Simulation summary

Compound & Space group & Case & Method & Remark & Result \\
\hline
Ni2Pd3CoFe2 & R3m & pressure: 1.5 GPa & DFT (r2SCAN) & - & unit-cell parameter a 2.641 Å; length of lattice vector c 50.46 Å; theoretical density 9.923 g/cm³; nearest-neighbor distance averaged over all atoms 2.526 Å; minimum distance from Pd to its nearest neighbors 2.611 Å; maximum first-shell bond length around palladium 2.834 Å \\
PbZn7O8 & P3m1 & - & MACE-MPA-0+D3(BJ) (machine-learned potential) & - & volume per atom 13.1 Å³ per atom \\
Pd2LuSb & Fm-3m & - & DFT (PBEsol) & - & density of states N(E) averaged over approximately EF ± 0.2 eV 0.280 states/eV per atom; mean Fermi velocity ⟨vF⟩ 5.649 10⁵ m/s \\
Hg3Cd5Se6Te2 & R3m & +0.75% strain applied along the [1-100] axis & HISS & - & calculated electronic band gap 0.52 eV \\
Ta11Cr & Cmmm & +1.6% biaxial strain in the (100) plane & DFT (r2SCAN) & - & density of states N(E) averaged over approximately EF ± 0.4 eV 1.204 states/eV per atom; total energy per atom referenced to zero strain 6.247 meV/atom; mean in-plane stress σ∥ (positive = tensile) 3.505 GPa \\
AlMnB & Cmmm & - & MACE-MPA-0 (machine-learned potential) & - & volume per atom 11.1 Å³ per atom \\
zirconium monotelluride & P-6m2 & -3% strain applied along the [1-100] axis & v2-sregTM & - & density of states N(E) averaged over approximately EF ± 0.2 eV 0.142 states/eV per atom \\
ScICl & P1 & (001) plane strained biaxially by -0.75% & r²SCAN+D3(BJ) & - & total energy per atom referenced to zero strain 0.995 meV/atom; mean in-plane stress σ∥ (positive = tensile) -0.583 GPa \\
Mn5SeTe4 & I-4m2 & AFM stacking of FM (100) layers & hybrid DFT (HSE06) & - & total magnetic moment per atom 0.00 μB per atom \\
Cu4PtAl5 & P4/mmm & - & PET-OMat-S (machine-learned potential) & - & second-order elastic constant C11 118.7 GPa; second-order elastic constant C12 122.5 GPa; second-order elastic constant C13 118.2 GPa; second-order elastic constant C33 196.9 GPa; second-order elastic constant C44 71.82 GPa \\
nickel orthogermanate & Fd-3m & - & PBEsol+SOC & - & total magnetic moment per atom 0.57 μB per atom \\
C6H8B2O4 & P-1 & (010) plane strained biaxially by +2.4% & N12-SX & - & calculated electronic band gap 4.37 eV \\
Ti3HfC3Si & R3m & - & DFT (PBEsol) & - & volume per atom 12.0 Å³ per atom \\
CoVBaP2 & I-4m2 & - & MACE-MPA-0 (machine-learned potential) & - & bulk modulus B 77 GPa \\
Au3LaO4 & Pm-3n & - & SevenNet-0 (machine-learned potential) & without LO-TO splitting & highest optical phonon frequency at Γ 325 cm-1 \\
Au3AgPd4V4 & C2 & (001) plane strained biaxially by +1% & MACE-MPA-0 (machine-learned potential) & - & volume per atom 15.6 Å³ per atom \\
MnBa2P2O8 & C2/m & (001) plane strained biaxially by +1.6% & DFT (PBEsol) & - & average electron effective mass 1.88 m₀ \\
Pb2Hf3 & P4/mbm & - & DFT (PBEsol) & - & density of states N(E) averaged over approximately EF ± 0.2 eV 0.744 states/eV per atom; modulus of rigidity (Hill average) 50.15 GPa; E_Hill 131.0 GPa; second-order elastic constant C11 161.3 GPa; second-order elastic constant C12 102.3 GPa; second-order elastic constant C13 83.80 GPa \\
SnZnV4C2 & P-6m2 & - & DFT (r2SCAN) & - & E_f -0.40 eV/atom \\
tetrapotassium cadmium hexachloride & R-3c & - & revM06 & - & calculated electronic band gap 6.92 eV \\
Ga3In3P2Sb4 & Cm & -3% biaxial strain in the (001) plane & hybrid DFT (HSE06) & - & calculated lowest direct bandgap 0.178 eV \\
Mo4ZrHfO16 & C2 & pressure: 5 GPa & DFT (r2SCAN) & - & calculated electronic band gap 3.33 eV \\
Mg2Co2Pb & P4/mbm & - & DFT (PBEsol) & - & total magnetic moment per atom 0.21 μB per atom \\
SnFe5 & P-3m1 & - & WC & - & total magnetic moment per atom 1.83 μB per atom \\